Calculated properties

La3ONS2 (C2/m), N vacancy by r2SCAN with HSE06 band edges (remark: further charges may be stable) => zero-phonon line (ZPL) for electron capture at q = +3 1.54 eV, Franck–Condon shift for electron capture at charge +3 0.60 eV, mean phonon energy ħω for electron capture at q = +3 28 meV, lower limit on the Huang–Rhys factor for electron capture by a center of charge +3 21.0, classical barrier for nonradiative electron capture in the +3 charge state 0.38 eV, emission maximum assuming radiative electron capture by a center of charge +3 0.94 eV
rhombohedral Zn<sub>2</sub>SeS (No. 160), point defect S<sub>Zn</sub>, 3a site at (0, 0, 0) by r2SCAN with HSE06 band edges (remark: further charges may be stable) => ZPL energy for hole capture by the -2 charge state 1.57 eV, structural relaxation energy after a defect of charge -2 captures a hole 0.64 eV, mean energy of the phonons coupled to hole capture by a centre of charge -2 13 meV, lower bound on the electron–phonon coupling strength (Huang–Rhys S) for hole capture at defect charge -2 48.1, classical barrier for nonradiative hole capture in charge state -2 0.34 eV, emission peak energy for radiative hole capture in charge state -2 0.93 eV